* α-quartz SiO₂, defect pair of carbon replacing silicon and germanium replacing silicon (CSi–GeSi), charge +1, C1 symmetry, local vibrational mode: the 2nd highest of 2: DFT (r2SCAN) (remark: its lab check passed, but had no case like this) isotope shift of the harmonic wavenumber (¹³C in place of ¹²C at the defect's C) -38.8 cm-1